Computed values

| Compound | Symmetry | System | Theory | Remark | Result | experiment |
|---|---|---|---|---|---|---|
| Sn4MgSe2Te3 | #160 | - | DFT-PBEsol | - | minimum optical phonon frequency ω_min at the Γ point (imaginary modes negative) 38.45 cm⁻¹ | - |
| rutile (titania) | - | - | DFT-PBEsol | doubtful | minimum optical phonon frequency ω_min at the Γ point (imaginary modes negative) 66.11 cm⁻¹ | - |
| MgCd3S2Te2 | P3m1 | - | MACE-MPA-0 (machine-learned potential) | - | minimum optical phonon frequency ω_min at the Γ point (imaginary modes negative) 28.20 cm⁻¹ | - |
| MoCo | #123 | - | optB88-vdW | - | minimum optical phonon frequency ω_min at the Γ point (imaginary modes negative) 165.0 cm⁻¹ | - |
| TaRuCo | #194 | at 9 GPa | hybrid DFT (HSE06) | - | minimum optical phonon frequency ω_min at the Γ point (imaginary modes negative) 102.7 cm⁻¹ | - |
| BaGeN | #166 | - | DFT-PBEsol | - | minimum optical phonon frequency ω_min at the Γ point (imaginary modes negative) -45.95 cm⁻¹ | - |
| SiGe | Amm2 | +3% shear strain between [100] and [001] | Tersoff (force field) | - | minimum optical phonon frequency ω_min at the Γ point (imaginary modes negative) 123.6 cm⁻¹ | - |
| Mg2Cd3SeTe4 | #160 | (10-10)-plane biaxial strain: +1.6% | PET-MAD-S 1.6 (machine-learned potential) | - | minimum optical phonon frequency ω_min at the Γ point (imaginary modes negative) 22.30 cm⁻¹ | - |
| zinc-blende boron nitride | - | uniaxial strain ε = +2.4% along [001] | DFT-PBEsol | - | minimum optical phonon frequency ω_min at the Γ point (imaginary modes negative) 1019 cm⁻¹; Tr(κL)/3 at 300 K 820.8 W m-1 K-1; 300 K lattice thermal conductivity (LTC) transverse to the c axis 824.4 W m-1 K-1; κL along the c axis at 300 K 813.8 W m-1 K-1; κl,avg (300 K, no isotope scattering) 1738 W m-1 K-1 | unstrained BN (cubic, F-43m): thermal conductivity = 6 W/(cm K) (polycrystal), thermal conductivity = 740 W/(m K) (296 K) |
| Hg2Zn3S3Se2 | R3m | - | DFT (r2SCAN) | - | minimum optical phonon frequency ω_min at the Γ point (imaginary modes negative) 20.24 cm⁻¹; Tr(κL)/3 at 300 K 1.147 W m-1 K-1; 300 K lattice thermal conductivity (LTC) transverse to the c axis 1.544 W m-1 K-1; κl,avg (300 K, no isotope scattering) 1.165 W m-1 K-1 | - |
| gold tribromide (AuBr3) | #2 | - | r2SCAN+D3(BJ) | - | minimum optical phonon frequency ω_min at the Γ point (imaginary modes negative) 35.38 cm⁻¹ | - |
| Hf3Se2 | #139 | - | vdW-DF2 | - | minimum optical phonon frequency ω_min at the Γ point (imaginary modes negative) 63.89 cm⁻¹ | - |
| La2Ni4ZnGe3 | #115 | - | MACE-MPA-0 (machine-learned potential) | - | minimum optical phonon frequency ω_min at the Γ point (imaginary modes negative) 61.44 cm⁻¹ | - |
| NbRh2Hg | I4/mmm | -1% biaxial strain in the (001) plane | SevenNet-l3i5 (machine-learned potential) | - | minimum optical phonon frequency ω_min at the Γ point (imaginary modes negative) -71.83 cm⁻¹ | - |
| AuAgSn4 | #10 | - | DFT (r2SCAN) | - | minimum optical phonon frequency ω_min at the Γ point (imaginary modes negative) 27.75 cm⁻¹ | - |
| trigonal lithium hexafluorozirconate | - | - | DFT-PBEsol | - | minimum optical phonon frequency ω_min at the Γ point (imaginary modes negative) 161.4 cm⁻¹; average electronic part of the relative permittivity 2.371; static refractive index n(0) averaged over directions 1.540; ne − no 0.011 | - |
| RbAgAlF6 | #5 | - | DFT-PBEsol | - | minimum optical phonon frequency ω_min at the Γ point (imaginary modes negative) 28.34 cm⁻¹ | - |
| CaScCu2Pb2 | #164 | - | DFT (LDA) | - | minimum optical phonon frequency ω_min at the Γ point (imaginary modes negative) 60.55 cm⁻¹ | - |
| BaVF6 | R-3m | - | DFT (r2SCAN) | doubtful: the run may have ended in a false, metastable or unconverged electronic or spin state | minimum optical phonon frequency ω_min at the Γ point (imaginary modes negative) -724.4 cm⁻¹ | - |
| magnesium metatitanate (MgTiO3) | #63 | - | rigid-ion Morse (force field) | - | minimum optical phonon frequency ω_min at the Γ point (imaginary modes negative) 55.77 cm⁻¹ | - |
| C2Cl4S2 | #14 | at 6 GPa | PET-OMat-S+D3(BJ) (machine-learned potential) | - | minimum optical phonon frequency ω_min at the Γ point (imaginary modes negative) 61.31 cm⁻¹ | - |
| MgHgSi2Sb4 | #82 | - | PET-OMAD-S (machine-learned potential) | - | minimum optical phonon frequency ω_min at the Γ point (imaginary modes negative) 24.55 cm⁻¹ | - |
| HfV2B6 | #191 | - | HSE12 | - | minimum optical phonon frequency ω_min at the Γ point (imaginary modes negative) 246.3 cm⁻¹ | - |
| Hf2Pb | #63 | keeping the Ti2Pb lattice | DFT-PBEsol | - | minimum optical phonon frequency ω_min at the Γ point (imaginary modes negative) 70.19 cm⁻¹ | - |